{"compound": "MoVC2", "space_group": "P-3m1", "method": "SevenNet-0 (machine-learned potential)", "formation energy [eV/atom]": -0.28}
{"compound": "RbCuGaN2", "space_group": "P-4m2, no. 115", "method": "LDA", "formation energy [eV/atom]": 0.04}
{"compound": "AgNi2In", "space_group": "F-43m", "method": "MACE-MPA-0 (machine-learned potential)", "formation energy [eV/atom]": 0.11}
{"compound": "TmFeSn2", "space_group": "Immm", "method": "PBE", "formation energy [eV/atom]": -0.23}
{"compound": "MgCdIn4Se8", "space_group": "F-43m, no. 216", "method": "rSCAN", "remark": "doubtful: it includes the strain energy of another functional's geometry", "formation energy [eV/atom]": -0.81}
{"compound": "CoPt3GeSi3", "space_group": "Pm, no. 6", "method": "PBEsol", "remark": "doubtful: it includes the strain energy of another functional's geometry", "formation energy [eV/atom]": -0.65}
{"compound": "ThCu2", "space_group": "P6/mmm, no. 191", "method": "PBEsol", "formation energy [eV/atom]": -0.18}
{"compound": "Zr3Ti2O10", "space_group": "I4/mmm, no. 139", "method": "r2SCAN+rVV10", "remark": "doubtful: it includes the strain energy of another functional's geometry", "formation energy [eV/atom]": -3.51}
{"compound": "Mo3WTe8", "space_group": "Imm2", "method": "LDA", "remark": "doubtful: it includes the strain energy of another functional's geometry", "formation energy [eV/atom]": -0.16}
{"compound": "spinel CdIn2O4", "method": "PW91", "formation energy [eV/atom]": -1.47}
{"compound": "NaHgSb", "space_group": "P63/mmc", "method": "PBE", "formation energy [eV/atom]": -0.22}
{"compound": "MgCdZn2O4", "space_group": "P1", "method": "PBEsol+D3", "formation energy [eV/atom]": -1.77}
{"compound": "LuSi2TaO8", "space_group": "I-4m2", "method": "LAK", "remark": "doubtful: it includes the strain energy of another functional's geometry", "formation energy [eV/atom]": -3.27}
{"compound": "WMo2N3", "space_group": "C2/m, no. 12", "system": "C2/m order with 33% unlike pairs", "method": "PET-MAD-S 1.6 (machine-learned potential)", "formation energy [eV/atom]": -0.45}
{"compound": "HfMo2N3", "space_group": "Cm, no. 8", "method": "r²SCAN", "formation energy [eV/atom]": -0.87}
{"compound": "HfZrSe4", "space_group": "P2_1/c, no. 14", "method": "PBEsol", "formation energy [eV/atom]": -1.20}